Calculated properties

Crystal; Space group; Method; Result
Ca3Ga2Al3; P63/mmc; r²SCAN; "Vzz(Ga) -2.92 ×10²¹ V/m²; electric field gradient asymmetry η at the gallium nucleus 0.00; Ga NQCC (absolute value) 12.1 MHz; highest nuclear quadrupole resonance frequency of gallium 6.04 MHz; Vzz(Al) -0.79 ×10²¹ V/m²; electric field gradient asymmetry η at the aluminum nucleus 0.13"
YLi2NaSb2; P-3m1, no. 164; r²SCAN; "Vzz(Na) -0.21 ×10²¹ V/m²; electric field gradient asymmetry η at the sodium nucleus 0.00; Na NQCC (absolute value) 0.530 MHz; highest nuclear quadrupole resonance frequency of sodium 0.265 MHz; Vzz(Li) 0.052 ×10²¹ V/m²; electric field gradient asymmetry η at the lithium nucleus 0.00"
C12H11ClN4O2Pd; C2/m, no. 12; r2SCAN+rVV10; "Vzz(O) 20.9 ×10²¹ V/m²; electric field gradient asymmetry η at the oxygen nucleus 0.08; O NQCC (absolute value) 12.9 MHz; highest nuclear quadrupole resonance frequency of oxygen 3.87 MHz; Vzz(Cl) 1.63 ×10²¹ V/m²; electric field gradient asymmetry η at the chlorine nucleus 0.17"
Tl2SHBr; P21/m, no. 11; r2SCAN+rVV10; "Vzz(H) 2.14 ×10²¹ V/m²; electric field gradient asymmetry η at the hydrogen nucleus 0.02; H NQCC (absolute value) 0.148 MHz; highest nuclear quadrupole resonance frequency of hydrogen 0.112 MHz; Vzz(S) 15.0 ×10²¹ V/m²; electric field gradient asymmetry η at the sulfur nucleus 0.09"
Ca2HfZrN4; P2/m; r²SCAN; "Vzz(Hf) 6.72 ×10²¹ V/m²; electric field gradient asymmetry η at the hafnium nucleus 0.08; Hf NQCC (absolute value) 548 MHz; highest nuclear quadrupole resonance frequency of hafnium 117 MHz; Vzz(Zr) 3.18 ×10²¹ V/m²; electric field gradient asymmetry η at the zirconium nucleus 0.09"
ReP4; Pbca, no. 61; r²SCAN; "Vzz(Re) 16.2 ×10²¹ V/m²; electric field gradient asymmetry η at the rhenium nucleus 0.96; Re NQCC (absolute value) 761 MHz; highest nuclear quadrupole resonance frequency of rhenium 202 MHz"
Rh3Ba2O8; C2/m, no. 12; r²SCAN; "Vzz(Ba) -14.7 ×10²¹ V/m²; electric field gradient asymmetry η at the barium nucleus 0.65; Ba NQCC (absolute value) 84.1 MHz; highest nuclear quadrupole resonance frequency of barium 44.9 MHz"
SrCuHg2F8; P-1; r2SCAN+U; "Vzz(Sr) -3.20 ×10²¹ V/m²; electric field gradient asymmetry η at the strontium nucleus 0.40; Sr NQCC (absolute value) 23.6 MHz; highest nuclear quadrupole resonance frequency of strontium 3.88 MHz; Vzz(Cu) -16.9 ×10²¹ V/m²; electric field gradient asymmetry η at the copper nucleus 0.13"
AlPd12Cr3; P4/mmm, no. 123; r²SCAN; "Vzz(Al) -0.24 ×10²¹ V/m²; electric field gradient asymmetry η at the aluminum nucleus 0.00; Al NQCC (absolute value) 0.853 MHz; highest nuclear quadrupole resonance frequency of aluminum 0.256 MHz"
KFrN4; I41/amd, no. 141; r²SCAN; "Vzz(N) -5.62 ×10²¹ V/m²; electric field gradient asymmetry η at the nitrogen nucleus 0.28; N NQCC (absolute value) 2.78 MHz; highest nuclear quadrupole resonance frequency of nitrogen 2.28 MHz"
YInBi2; P4/mmm; r2SCAN+rVV10; "Vzz(Bi) 74.4 ×10²¹ V/m²; electric field gradient asymmetry η at the bismuth nucleus 0.25; Bi NQCC (absolute value) 759 MHz; highest nuclear quadrupole resonance frequency of bismuth 126 MHz"
SrRaF4; I41/amd, no. 141; r²SCAN; "Vzz(F) 1.00 ×10²¹ V/m²; electric field gradient asymmetry η at the fluorine nucleus 0.27"
In3AgLa3Ge2; P-62m, no. 189; r²SCAN; "Vzz(In) -7.79 ×10²¹ V/m²; electric field gradient asymmetry η at the indium nucleus 0.44; In NQCC (absolute value) 145 MHz; highest nuclear quadrupole resonance frequency of indium 23.9 MHz; Vzz(Ge) -13.4 ×10²¹ V/m²; electric field gradient asymmetry η at the germanium nucleus 0.00"
In2Ca2SrBa; P-3m1, no. 164; r²SCAN; "Vzz(Ba) 1.46 ×10²¹ V/m²; electric field gradient asymmetry η at the barium nucleus 0.00; Ba NQCC (absolute value) 8.30 MHz; highest nuclear quadrupole resonance frequency of barium 4.15 MHz; Vzz(Sr) 1.62 ×10²¹ V/m²; electric field gradient asymmetry η at the strontium nucleus 0.00"
PaPb3Na2Se6; C2/m, no. 12; r2SCAN+rVV10; "Vzz(Na) -0.162 ×10²¹ V/m²; electric field gradient asymmetry η at the sodium nucleus 0.71; Na NQCC (absolute value) 0.407 MHz; highest nuclear quadrupole resonance frequency of sodium 0.220 MHz"
La4Ge3S12; R3c; r²SCAN; "Vzz(Ge) 5.23 ×10²¹ V/m²; electric field gradient asymmetry η at the germanium nucleus 0.61; Ge NQCC (absolute value) 24.8 MHz; highest nuclear quadrupole resonance frequency of germanium 4.00 MHz"
Co2Zr3Ge3; Cmcm, no. 63; r²SCAN; "Vzz(Co) 4.32 ×10²¹ V/m²; electric field gradient asymmetry η at the cobalt nucleus 0.86; Co NQCC (absolute value) 43.9 MHz; highest nuclear quadrupole resonance frequency of cobalt 8.66 MHz"
AlZn3Mg; P21/m, no. 11; r²SCAN; "Vzz(Mg) 1.23 ×10²¹ V/m²; electric field gradient asymmetry η at the magnesium nucleus 0.11; Mg NQCC (absolute value) 5.91 MHz; highest nuclear quadrupole resonance frequency of magnesium 1.77 MHz; Vzz(Al) -0.90 ×10²¹ V/m²; electric field gradient asymmetry η at the aluminum nucleus 0.41"
Zn3AgSr2Ge4; P-4m2, no. 115; r²SCAN; "Vzz(Sr) 1.62 ×10²¹ V/m²; electric field gradient asymmetry η at the strontium nucleus 0.67; Sr NQCC (absolute value) 11.9 MHz; highest nuclear quadrupole resonance frequency of strontium 1.91 MHz; Vzz(Ag) -2.42 ×10²¹ V/m²; electric field gradient asymmetry η at the silver nucleus 0.00"
Ir3NiY2Ge4; P-4m2, no. 115; r²SCAN; "Vzz(Y) 4.29 ×10²¹ V/m²; electric field gradient asymmetry η at the yttrium nucleus 0.29; Vzz(Ni) -2.79 ×10²¹ V/m²; electric field gradient asymmetry η at the nickel nucleus 0.00; Ni NQCC (absolute value) 10.9 MHz; highest nuclear quadrupole resonance frequency of nickel 5.46 MHz"
LiInS2; Pna21; r²SCAN; "Vzz(Li) 0.014 ×10²¹ V/m²; electric field gradient asymmetry η at the lithium nucleus 0.71; Li NQCC (absolute value) 0.013 MHz; highest nuclear quadrupole resonance frequency of lithium 0.007 MHz; Vzz(In) 0.74 ×10²¹ V/m²; electric field gradient asymmetry η at the indium nucleus 0.85"
AuCuNi; Cmcm, no. 63; r²SCAN; "Vzz(Ni) -2.41 ×10²¹ V/m²; electric field gradient asymmetry η at the nickel nucleus 0.23; Ni NQCC (absolute value) 9.45 MHz; highest nuclear quadrupole resonance frequency of nickel 4.77 MHz; Vzz(Cu) 1.00 ×10²¹ V/m²; electric field gradient asymmetry η at the copper nucleus 0.53"
Bi5RhMg2; Cmcm, no. 63; r2SCAN+rVV10; "Vzz(Mg) -1.08 ×10²¹ V/m²; electric field gradient asymmetry η at the magnesium nucleus 0.71; Mg NQCC (absolute value) 5.22 MHz; highest nuclear quadrupole resonance frequency of magnesium 1.45 MHz; Vzz(Rh) 0.91 ×10²¹ V/m²; electric field gradient asymmetry η at the rhodium nucleus 0.38"
GaCa4Sb; Pnma, no. 62; r²SCAN; "Vzz(Ga) -4.87 ×10²¹ V/m²; electric field gradient asymmetry η at the gallium nucleus 0.54; Ga NQCC (absolute value) 20.1 MHz; highest nuclear quadrupole resonance frequency of gallium 10.5 MHz; Vzz(Sb) 6.98 ×10²¹ V/m²; electric field gradient asymmetry η at the antimony nucleus 0.47"